First-principles data

1. InGa₃P₄ (#115), on the lattice of InAl3P4: DFT (PBEsol) me* 0.09 m_e
2. Li₂MgSi (#216): RPA@r2SCAN ΔHf -0.27 eV/atom